molybdenum boride (Mo₃B₂) (P4/mbm), Cd at infinite dilution; r²SCAN; dilute heat of solution of Cd 2.04 eV; heat of solution of cadmium at its solubility limit 2.04 eV; relaxation volume of the Cd solute 2.6 Å3